LDA run on Cr2GaC MAX phase (P63/mmc), B substituting for C, 25% B finished: DOS within ~0.4 eV of E_F = 0.888 states/eV per atom, total spin magnetic moment of the cell = 0.000 μ_B, largest local magnetic moment (spin contribution) = 0.000 μ_B, spin polarization near the Fermi level = 1.31 %
PBEsol run on Al4C5Zr2 (R-3m), F_C (next to 3 Al and 3 Zr), site fraction 1/20 finished: DOS within ~0.4 eV of E_F = 0.158 states/eV per atom
PBEsol run on Al2CuMgPd2Y3 (Amm2) finished: DOS within ~0.4 eV of E_F = 0.631 states/eV per atom
r²SCAN run on HfN2Nb2W (P4mm), S_N (next to 4 Hf, 1 Nb and 1 W), site fraction 1/8 finished: DOS within ~0.4 eV of E_F = 0.628 states/eV per atom
rev-vdW-DF2 run on AgNi8Y3 (R3m), Sr_Y (next to 12 Ni and 4 Y), site fraction 1/9 finished: DOS within ~0.4 eV of E_F = 0.847 states/eV per atom
HSE06 run on B2SiTa5 (Fmmm) finished: DOS within ~0.4 eV of E_F = 0.248 states/eV per atom
HSE06 run on Ba5Ga2In (Fmmm) finished: DOS within ~0.4 eV of E_F = 0.877 states/eV per atom
optB86b-vdW run on PdPt14W (P4/mmm), Pd_Pt (q = 0) (site 3 of 5), 32 atoms per supercell finished: DOS within ~0.4 eV of E_F = 1.233 states/eV per atom